Simulation summary

| Formula | Case | Method | Remark | Result |
|---|---|---|---|---|
| non-crystalline InGaZnO₄ | O atom (bonded to 2 In, 1 Ga and 1 Zn; 2.96 Å from the defect) at an O vacancy holding two H (charge +2; as one H on metal and a hydroxyl; the missing O was bonded to 3 In; nearest metals In at 2.0 Å, In at 2.1 Å, In at 2.3 Å, Zn at 3.1 Å and In at 3.2 Å) | HSE06 on r²SCAN geometries | such values missed their lab check; a learned potential made the glass; the sign means little, as η is near 1 | ¹⁷O quadrupolar coupling constant C_Q -1.69 MHz |
| amorphous In-Ga oxide (In:Ga = 1:1) | O atom (bonded to 2 In and 2 Ga at 1.87 to 2.29 Å), defect-free, quenched sample 4 | HSE06 on r²SCAN geometries | such values missed their lab check; a learned potential made the glass | ¹⁷O quadrupolar coupling constant C_Q 3.11 MHz |
| amorphous In-Zn oxide (In:Zn = 1:5) | O atom (bonded to 3 In and 1 Zn; 3.51 Å from the defect) at an O vacancy (charge 0; the missing O was bonded to 1 In and 3 Zn; nearest metals Zn at 1.6 Å, Zn at 1.7 Å, In at 2.2 Å, Zn at 2.6 Å and Zn at 3.1 Å) | r2SCAN | such values missed their lab check; a learned potential made the glass | ¹⁷O quadrupolar coupling constant C_Q 3.18 MHz; quadrupolar asymmetry parameter ηQ 0.43 |
| amorphous phase of In-Ga-Zn-O with 2:2:1 cation stoichiometry | O atom (bonded to 1 In, 2 Ga and 1 Zn at 1.88 to 2.55 Å), defect-free, quenched sample 7 | LAK on r²SCAN geometries | such values missed their lab check; a learned potential made the glass | ¹⁷O quadrupolar coupling constant C_Q 2.70 MHz |